DFT results

formula  space group  case  theory  result  experimental value
CeMg  Pm-3m  +1.6% uniaxial strain along [001]  DFT-PBEsol  crystal density 5.137 g/cm^3; mean nearest-neighbour distance 3.256 Å; shortest Mg nearest-neighbour distance 3.256 Å; largest Mg–ligand distance in the first coordination shell 3.256 Å; average transverse strain -0.694 %  -
CuPt-type In<sub>0.5</sub>Ga<sub>0.5</sub>P  -  -  DFT-PBEsol  crystal density 4.506 g/cm^3; mean nearest-neighbour distance 2.402 Å; lattice parameter a 3.999 Å; unit cell dimension c 19.68 Å; mean bond length between the P site and its 4 nearest neighbours 2.454 Å  -
NiAg<sub>7</sub>  Cmmm  -  DFT-PBE  crystal density 9.965 g/cm^3; mean nearest-neighbour distance 2.847 Å; lattice parameter a 5.777 Å; b lattice parameter 8.085 Å; unit cell dimension c 5.806 Å; mean bond length between the Ag site and its 12 nearest neighbours 2.886 Å  -
BaSrTi2O6  Fm-3m  -  DFT-PBEsol  crystal density 5.666 g/cm^3; mean nearest-neighbour distance 2.132 Å; lattice parameter a 7.876 Å; mean bond length between the Ti site and its 6 nearest neighbours 1.969 Å  -
Cr<sub>4</sub>GaSe<sub>8</sub>  F-43m  -  DFT-PBEsol  crystal density 6.437 g/cm^3; mean nearest-neighbour distance 2.344 Å; lattice parameter a 9.790 Å; mean bond length between the Cr site and its 9 nearest neighbours 2.567 Å  -
ScTaSe2Te2  P-6m2  -  PBE+D3(BJ)  crystal density 7.164 g/cm^3; mean nearest-neighbour distance 2.730 Å; lattice parameter a 3.737 Å; unit cell dimension c 12.25 Å; mean bond length between the Ta site and its 6 nearest neighbours 2.807 Å  -
SiC  P-6m2  -  DFT-PBEsol  crystal density 3.728 g/cm^3; mean nearest-neighbour distance 2.080 Å; lattice parameter a 2.835 Å; unit cell dimension c 2.566 Å; minimum nearest-neighbour distance for Si 2.080 Å  SiC (α, P63mc): density = 3.214 g/cm³
Na<sub>2</sub>TaNbO<sub>6</sub>  Fm-3m  -  DFT-PBE  crystal density 5.488 g/cm^3; mean nearest-neighbour distance 2.152 Å; lattice parameter a 7.954 Å; mean bond length between the Na site and its 12 nearest neighbours 2.812 Å  -
ordered HfS<sub>1.75</sub>Se<sub>0.25</sub>  P3m1  -  r²SCAN+D3(BJ)  crystal density 6.178 g/cm^3; mean nearest-neighbour distance 2.545 Å; lattice parameter a 3.636 Å; unit cell dimension c 23.88 Å; mean bond length between the Hf site and its 6 nearest neighbours 2.550 Å  -
FeNbO<sub>2</sub>Se<sub>2</sub>  P2/m  spins antiparallel between neighbouring (010) planes  rev-vdW-DF2  crystal density 5.663 g/cm^3; mean nearest-neighbour distance 2.162 Å  -
MgSnSeTe  R3m  -  DFT-PBE  crystal density 5.308 g/cm^3; mean nearest-neighbour distance 2.932 Å; lattice parameter a 4.242 Å; unit cell dimension c 21.05 Å; mean bond length between the Mg site and its 6 nearest neighbours 2.920 Å  -
HfZrO<sub>3</sub>S  Pmm2  -  DFT-PBEsol  crystal density 6.540 g/cm^3; mean nearest-neighbour distance 2.093 Å; lattice parameter a 3.427 Å; b lattice parameter 3.887 Å; unit cell dimension c 6.667 Å; mean bond length between the S site and its 2 nearest neighbours 2.435 Å  -